{"formula": "rock-salt RbF", "sg": "Fm-3m", "case": "(001) surface, 8.6 Å film", "xc": "PBE", "average nearest-neighbor distance [Å]": 2.844, "film thickness measured between the outermost atomic centers [Å]": 5.728, "minimum nearest-neighbour distance [Å]": 2.824}
{"formula": "Zr5HfN6(010) slab", "sg": "C2/m", "case": "9.6 Å film", "xc": "PBEsol", "average nearest-neighbor distance [Å]": 2.192, "film thickness measured between the outermost atomic centers [Å]": 7.845, "minimum nearest-neighbour distance [Å]": 2.139}
{"formula": "FeSi-type RuSi(001) slab", "case": "7.0 Å film", "xc": "PBEsol", "average nearest-neighbor distance [Å]": 2.413, "film thickness measured between the outermost atomic centers [Å]": 5.423, "minimum nearest-neighbour distance [Å]": 2.404}
{"formula": "Ti", "sg": "P6/mmm", "case": "(0001) surface, 15.8 Å film", "xc": "PBEsol", "average nearest-neighbor distance [Å]": 2.666, "film thickness measured between the outermost atomic centers [Å]": 13.67, "minimum nearest-neighbour distance [Å]": 2.602}
{"formula": "ZnSeO4(001) slab", "sg": "P2/c", "case": "9.6 Å film", "xc": "PBE", "remark": "doubtful: the cells may differ in a second way, such as a distortion that only some of them made, so their differences needn't come from the stated change", "average nearest-neighbor distance [Å]": 1.725, "film thickness measured between the outermost atomic centers [Å]": 10.81, "minimum nearest-neighbour distance [Å]": 1.670}
{"formula": "CuAlNCl", "sg": "P3m1", "case": "(11-20) surface, 9.7 Å film", "xc": "PBE", "average nearest-neighbor distance [Å]": 1.979, "film thickness measured between the outermost atomic centers [Å]": 9.728, "minimum nearest-neighbour distance [Å]": 1.777}
{"formula": "B1 MgO(110) slab", "case": "17.9 Å film", "xc": "PBEsol", "average nearest-neighbor distance [Å]": 2.070, "film thickness measured between the outermost atomic centers [Å]": 16.29, "minimum nearest-neighbour distance [Å]": 2.006}
{"formula": "ZnLiSb(11-20) slab", "sg": "P63mc", "case": "4.3 Å film", "xc": "LDA", "average nearest-neighbor distance [Å]": 2.576, "film thickness measured between the outermost atomic centers [Å]": 2.501, "minimum nearest-neighbour distance [Å]": 2.574}
{"formula": "GaInAl2TeSe3", "sg": "Cm", "case": "two-dimensional structure, 2 layers", "xc": "PBE+D3(BJ)", "average nearest-neighbor distance [Å]": 2.498, "height difference Δz between the highest and lowest atoms [Å]": 13.45, "mean interlayer distance [Å]": 8.271}
{"formula": "YBr3", "sg": "C2/m", "case": "two-dimensional structure, 3 layers", "xc": "PBE+D3(BJ)", "average nearest-neighbor distance [Å]": 2.794, "height difference Δz between the highest and lowest atoms [Å]": 16.01, "mean interlayer distance [Å]": 6.398}
{"formula": "Rb2NiTe2", "sg": "Immm", "case": "(010) surface, 16.3 Å film", "xc": "PBE", "average nearest-neighbor distance [Å]": 2.955, "film thickness measured between the outermost atomic centers [Å]": 15.18, "minimum nearest-neighbour distance [Å]": 2.558}
{"formula": "Ga2AlP2As", "sg": "Cm", "case": "(010) surface, 3.9 Å film", "xc": "PBEsol", "average nearest-neighbor distance [Å]": 2.311, "film thickness measured between the outermost atomic centers [Å]": 2.635, "minimum nearest-neighbour distance [Å]": 2.281}
{"formula": "CuPt-ordered In2PAs(11-20) slab", "case": "4.2 Å film", "xc": "r2SCAN", "average nearest-neighbor distance [Å]": 2.521, "film thickness measured between the outermost atomic centers [Å]": 2.780, "minimum nearest-neighbour distance [Å]": 2.487}
{"formula": "Hg2As3I(001) slab", "sg": "C2/c", "case": "16.6 Å film", "xc": "PBE", "average nearest-neighbor distance [Å]": 2.615, "film thickness measured between the outermost atomic centers [Å]": 15.87, "minimum nearest-neighbour distance [Å]": 2.439}
{"formula": "Zr3CN2", "sg": "Immm", "case": "(010) surface, 9.3 Å film", "xc": "PBE", "average nearest-neighbor distance [Å]": 2.218, "film thickness measured between the outermost atomic centers [Å]": 7.024, "minimum nearest-neighbour distance [Å]": 2.120}
{"formula": "B2NP", "sg": "R3m", "case": "(11-20) surface, 5.8 Å film", "xc": "PBE", "average nearest-neighbor distance [Å]": 1.577, "film thickness measured between the outermost atomic centers [Å]": 5.482, "minimum nearest-neighbour distance [Å]": 1.436}